Calculated properties

Calculations on SnRu<sub>5</sub>Sc<sub>6</sub> (001) [Immm, no. 71] (6.8 Å film) with r2SCAN yield a work function of 4.1 eV.
With PBEsol, we obtain for BiCu<sub>2</sub>Sc<sub>2</sub> [P4/mbm, no. 127] a density of states within about 0.2 eV of the Fermi level of 0.416 states/eV per atom, a shear modulus (Hill average) of 45.22 GPa, a Young's modulus (Hill average) of 116.2 GPa, an elastic constant C11 of 158.1 GPa, an elastic constant C12 of 58.40 GPa and an elastic constant C13 of 65.31 GPa.
Calculations on a neutral vacancy on the rubidium sublattice (V<sub>Rb</sub>) in RbBrCl<sub>2</sub> [P6<sub>3</sub>/mmc, no. 194] (32-atom cell) with r2SCAN yield a net spin moment of the cell of 1 μB and a largest spin moment on one atom of 0.055 μB.
With HSE06, we obtain for Na3HClF [C2/m] an energy of formation of -1.6 eV/atom.
Calculations on substitutional sulfur on the nitrogen site (S<sub>N</sub>) (site 3 of 6) in Zr<sub>2</sub>Hf<sub>2</sub>N<sub>3</sub> [Cm, no. 8] (1 in 18) with MS0 (remark: doubtful: the cells may differ in a second way, such as a distortion that only some of them made, so their differences needn't come from the stated change) yield a density of states within about 0.4 eV of the Fermi level of 0.411 states/eV per atom.
With SevenNet-l3i5 (machine-learned potential), we obtain for V2MoWPd8 [I4/mmm] a bulk modulus of 214 GPa.
With HSE06, we obtain for the (100) surface of Sc2Mn2Ga2C [C2/m] (4.3 Å film) (remark: doubtful: it includes the strain energy of another functional's geometry) a surface energy of 0.4 J/m2.
With r²SCAN+rVV10, we obtain for a neutral sulfur antisite on the selenium site (S<sub>Se</sub>) (site 2 of 2) in a sheet of Zr<sub>3</sub>S<sub>2</sub>Se<sub>4</sub> (27-atom cell, from the pure elements) a defect formation energy of -0.5 eV.
With SevenNet-l3i5 (machine-learned potential), we obtain for AlGa<sub>2</sub>P<sub>2</sub>As [Fmmm, no. 69] a volume of 17 Å³/atom.
With LDA, we obtain for a neutral gallium antisite on the antimony site (Ga<sub>Sb</sub>) (site 1 of 5) in Al<sub>3</sub>Ga<sub>3</sub>AsSb<sub>5</sub> [P3m1, no. 156] (36-atom cell) (remark: doubtful) a net spin moment of the cell of 0.002 μB.
Calculations on the (100) surface of MoRuAl4 [Cmmm] (4.5 Å film) with PBEsol yield a work function of 4.5 eV.
Calculations on GaCu<sub>4</sub>Pd<sub>7</sub> (10-10) [P-3m1, no. 164] (7.3 Å film) with r2SCAN (remark: doubtful) yield a density of states within about 0.2 eV of the Fermi level of 0.485 states/eV per atom.